Q: What does ωB97M-V/SMD//B3LYP-D4 with 12 explicit outer waters give for the [Ge(HO₂)₂(OH)₄]²⁻ anion in water (octahedral, singlet, ligand bound by 2 O, protonated at O ×2; ligand, in any protonation state: peroxide)?
A: The total intrinsic atomic orbital (IAO) charge on the outer waters is -0.67 e.

Q: What does ωB97M-V/SMD//B3LYP-D4 with 12 explicit outer waters give for aqueous-phase [Hf(NH₃)(OH)₂(H₂O)₅]2+ (dodecahedral, singlet)?
A: The total intrinsic atomic orbital (IAO) charge on the outer waters is 0.50 e.

Task: estimate the ωB97M-V/SMD//B3LYP-D4 with 12 explicit outer waters result for [Bi(NH₂OH)(H₂O)₇]³⁺ dissolved in water (dodecahedral, singlet, ligand bound by 1 O on N, protonated at amine N; ligand, in any protonation state: hydroxylamine).
Answer: total intrinsic atomic orbital (IAO) charge on the outer waters 0.68 e

Task: estimate the ωB97M-V/SMD//B3LYP-D4 with 12 explicit outer waters result for the [B(C₂H₄NO₂)(OH)₃]⁻ anion in water (tetrahedral, singlet, ligand bound by 1 amine N; ligand, in any protonation state: glycinate).
Answer: total intrinsic atomic orbital (IAO) charge on the outer waters -0.33 e

Q: What does ωB97M-V/SMD//B3LYP-D4 with 12 explicit outer waters give for aqueous-phase [Pt(NH₃)₃(H₂O)]2+ (square planar, singlet)?
A: The total intrinsic atomic orbital (IAO) charge on the outer waters is 0.29 e.

Q: What does ωB97M-V/SMD//B3LYP-D4 with 12 explicit outer waters give for the aqueous species Sn(H₃SiO₄)(H₂O)₃⁺ (seesaw, singlet, ligand bound by 1 O, protonated at O ×3; ligand, in any protonation state: silicate)?
A: The total intrinsic atomic orbital (IAO) charge on the outer waters is 0.47 e.

Task: estimate the ωB97M-V/SMD//B3LYP-D4 with 12 explicit outer waters result for aqueous-phase [Mn(C₆H₅N₃)(H₂O)₅]2+ (octahedral, sextet, ligand bound by 1 ring N, protonated at ring N; ligand, in any protonation state: benzotriazole).
Answer: total intrinsic atomic orbital (IAO) charge on the outer waters 0.46 e

Q: What does ωB97M-V/SMD//B3LYP-D4 with 12 explicit outer waters give for the [NbOF₂(OH)₃]²⁻ anion in water (octahedral, singlet)?
A: The total intrinsic atomic orbital (IAO) charge on the outer waters is -0.49 e.

Task: estimate the ωB97M-V/SMD//B3LYP-D4 with 12 explicit outer waters result for the aqueous species Pt(C₆H₅N₃)(OH)(H₂O)₂⁺ (square planar, singlet, ligand bound by 1 ring N, protonated at ring N; ligand, in any protonation state: benzotriazole).
Answer: total intrinsic atomic orbital (IAO) charge on the outer waters 0.18 e

Q: What does ωB97M-V/SMD//B3LYP-D4 with 12 explicit outer waters give for the aqueous species Pb(NH₃)(OH)(H₂O)₂⁺ (seesaw, singlet)?
A: The total intrinsic atomic orbital (IAO) charge on the outer waters is 0.05 e.

Task: estimate the ωB97M-V/SMD//B3LYP-D4 with 12 explicit outer waters result for aqueous [ZnCl3(H2O)]⁻ (tetrahedral, singlet).
Answer: total intrinsic atomic orbital (IAO) charge on the outer waters -0.12 e

Task: estimate the ωB97M-V/SMD//B3LYP-D4 with 12 explicit outer waters result for the [Ga(C₆H₄O₂)₂(H₂O)]⁻ anion in water (trigonal bipyramidal, singlet, ligand bound by 4 phenolic O; ligand, in any protonation state: catecholate).
Answer: total intrinsic atomic orbital (IAO) charge on the outer waters -0.20 e

Task: estimate the ωB97M-V/SMD//B3LYP-D4 with 12 explicit outer waters result for the aqueous species Co(C₂H₄NO₂)(H₂O)₄⁺ (octahedral, quartet, ligand bound by 1 O on N and 1 carbonyl O, protonated at amide N; ligand, in any protonation state: acetohydroxamate).
Answer: total intrinsic atomic orbital (IAO) charge on the outer waters 0.19 e

Q: What does ωB97M-V/SMD//B3LYP-D4 with 12 explicit outer waters give for the uncharged aqueous species [Y(C₆H₅O₇)(H₂O)₅] (dodecahedral, singlet, ligand bound by 1 alcohol OH and 2 carboxyl O, protonated at coordinated alcohol O; ligand, in any protonation state: citrate)?
A: The total intrinsic atomic orbital (IAO) charge on the outer waters is 0.20 e.

Q: What does ωB97M-V/SMD//B3LYP-D4 with 12 explicit outer waters give for the uncharged aqueous species [CuF₂(H₂O)₄] (octahedral, doublet) (remark: a structure keeps a stray imaginary mode)?
A: The total intrinsic atomic orbital (IAO) charge on the outer waters is 0.07 e.

Task: estimate the ωB97M-V/SMD//B3LYP-D4 with 12 explicit outer waters result for the [WO₂(C₂H₃O₂)(OH)₂(H₂O)]⁻ anion in water (octahedral, singlet, ligand bound by 1 carboxyl O; ligand, in any protonation state: acetate).
Answer: total intrinsic atomic orbital (IAO) charge on the outer waters -0.18 e

Task: estimate the ωB97M-V/SMD//B3LYP-D4 with 12 explicit outer waters result for the [SbF₃(OH)₃]⁻ anion in water (octahedral, singlet).
Answer: total intrinsic atomic orbital (IAO) charge on the outer waters -0.13 e

Task: estimate the ωB97M-V/SMD//B3LYP-D4 with 12 explicit outer waters result for the uncharged aqueous species [Ti(C₄H₄O₆)(OH)₂(H₂O)₂] (octahedral, singlet, ligand bound by 1 alcohol O and 1 carboxyl O, protonated at alcohol O and carboxyl O; ligand, in any protonation state: L-tartrate).
Answer: total intrinsic atomic orbital (IAO) charge on the outer waters 0.14 e

Q: What does ωB97M-V/SMD//B3LYP-D4 with 12 explicit outer waters give for the [As(C₄H₃O₆)(OH)₃]⁻ anion in water (octahedral, singlet, ligand bound by 2 alcohol O and 1 carboxyl O, protonated at carboxyl O; ligand, in any protonation state: L-tartrate)?
A: The total intrinsic atomic orbital (IAO) charge on the outer waters is -0.16 e.

Task: estimate the ωB97M-V/SMD//B3LYP-D4 with 12 explicit outer waters result for aqueous-phase [Co(C₃H₃N₂)(H₂O)₅]2+ (octahedral, quintet, ligand bound by 1 ring N; ligand, in any protonation state: imidazole) (remark: a ligand is largely a radical, so the oxidation state is only formal).
Answer: total intrinsic atomic orbital (IAO) charge on the outer waters 0.49 e

Task: estimate the ωB97M-V/SMD//B3LYP-D4 with 12 explicit outer waters result for the aqueous species Sn(C₅H₇O₂)(H₂O)₂⁺ (seesaw, singlet, ligand bound by 2 carbonyl O; ligand, in any protonation state: acetylacetonate).
Answer: total intrinsic atomic orbital (IAO) charge on the outer waters 0.18 e

Task: estimate the ωB97M-V/SMD//B3LYP-D4 with 12 explicit outer waters result for aqueous [MgF(OH)(H2O)4] (octahedral, singlet).
Answer: total intrinsic atomic orbital (IAO) charge on the outer waters -0.03 e

Task: estimate the ωB97M-V/SMD//B3LYP-D4 with 12 explicit outer waters result for the uncharged aqueous species [Pd(NO₃)(OH)(H₂O)₂] (square planar, singlet, ligand bound by 1 O; ligand, in any protonation state: nitrate).
Answer: total intrinsic atomic orbital (IAO) charge on the outer waters 0.12 e

Q: What does ωB97M-V/SMD//B3LYP-D4 with 12 explicit outer waters give for the uncharged aqueous species [In(NO₃)₃(H₂O)₃] (octahedral, singlet, ligand bound by 3 O; ligand, in any protonation state: nitrate) (remark: a species may have a lower form)?
A: The total intrinsic atomic orbital (IAO) charge on the outer waters is 0.32 e.